According to SevenNet-l3i5 (machine-learned potential), ordered LaSi0.5Ge0.5 (Pmn2_1) has a bulk modulus of 63 GPa. At the PET-OMat-S (machine-learned potential) level, In3Sn (I4/mmm) shows a bulk modulus of 38 GPa. At the SevenNet-l3i5 (machine-learned potential) level, YAlPb (Cmcm) (remark: doubtful: it relaxed to a cell whose proportions differ from the given one's by over 8%) shows a bulk modulus of 63 GPa. At the SevenNet-l3i5 (machine-learned potential) level, ordered Cd0.25Zn0.75O (C2/m) shows a bulk modulus of 140 GPa. At the SevenNet-l3i5 (machine-learned potential) level, Hf3Ti5N8 (P-4m2) shows a bulk modulus of 262 GPa. According to PBEsol, In3GaP2As2 (P-4m2) has a bulk modulus of 63 GPa. At the PBEsol level, Heusler TiRu2Al shows a bulk modulus of 229 GPa. At the EAM (force field) level, Fe3Co3Pt2 (Pmmm) shows a bulk modulus of 177 GPa. According to PBEsol, Pd2AuBi (Fm-3m) has a bulk modulus of 146 GPa. According to PBE, LaSnPd2 (P4/mmm) has a bulk modulus of 85 GPa. According to MACE-MPA-0 (machine-learned potential), ZnSiCS (P3m1) has a bulk modulus of 111 GPa. According to r2SCAN, L12 NbZn3 has a bulk modulus of 135 GPa.